Calculations on a (001) slab of clinocervantite (SbO<sub>2</sub>) (slab thickness = 3.9 Å) with PBEsol yield a γ<sub>surf</sub> of 0.92 J m⁻².
With LDA, we obtain for Al4As3P (space group P-43m) (remark: doubtful) a static dielectric constant of 11.2.